{"formula": "γ-trisilicon tetranitride", "sg": "Fd-3m", "case": "neutral vacancy on the N sublattice (V_N), 28-atom cell", "xc": "HSEsol", "calculated largest E_g near the Fermi energy [eV]": 1.776, "calculated electronic gap between occupied and empty levels [eV]": 0.000, "lab value": "undoped Si3N4 (γ, spinel, Fd-3m): band gap = 5.05 eV (direct)"}
{"formula": "ZnSnN2 (zinc tin nitride)", "sg": "P-6m2", "case": "(11-20) slab, 3.6 Å film", "xc": "DFT (PBEsol)", "N(E) within ~0.2 eV of E_F [states/eV per atom]": 0.223}
{"formula": "GeSb2Te4", "case": "Cd substituting for Sb (site 1 of 2) in a sheet, 1 in 8", "xc": "DFT (PBEsol)", "highest spin moment of any atom [μ_B]": 0.062}
{"formula": "TiW (100)", "sg": "Cmmm", "case": "7.8 Å film", "xc": "DFT (PBE)", "remark": "doubtful: it includes the strain energy of another functional's geometry", "surface energy σ [J m-2]": 2.6}
{"formula": "Ga2CO (11-20)", "sg": "R3m", "case": "9.9 Å film", "xc": "DFT (PBEsol)", "remark": "doubtful: the cells may differ in a second way, such as a distortion that only some of them made, so their differences needn't come from the stated change", "surface energy σ [J m-2]": 1.2}
{"formula": "ordered Si2.5Ge1.5C", "sg": "Cm", "case": "As at the Ge position (As_Ge) (site 2 of 3), 1 in 9", "xc": "DFT (PBEsol)", "N(E) within ~0.4 eV of E_F [states/eV per atom]": 0.136}
{"formula": "PbSn4Se5 (110)", "sg": "I4/mmm", "case": "9.0 Å film", "xc": "DFT (PBE)", "ionization energy [eV]": 4.0}
{"formula": "PbSiCS", "sg": "R3m", "xc": "LDA (VWN)", "calculated bandgap energy [eV]": 0.4}
{"formula": "ScGaO3", "sg": "C2/m", "xc": "MACE-MPA-0+D3(BJ) (machine-learned potential)", "atomic volume [Å^3/atom]": 12}
{"formula": "PbSnSe2", "sg": "P4/nmm", "xc": "DFT (PBE)", "atomic volume [Å^3/atom]": 29}
{"formula": "MgZnO2", "sg": "R-3m", "case": "(10-10) surface, 3.5 Å film", "xc": "HSE06@PBE", "calculated bandgap energy [eV]": 3.0, "lab value": "Mg0.5Zn0.5O (alloy): band gap = 4.5 eV (film)"}
{"formula": "TiSi (titanium monosilicide)", "sg": "Cmmm", "case": "(100) slab, 5.4 Å film", "xc": "DFT (PBEsol)", "remark": "doubtful", "N(E) within ~0.2 eV of E_F [states/eV per atom]": 0.898}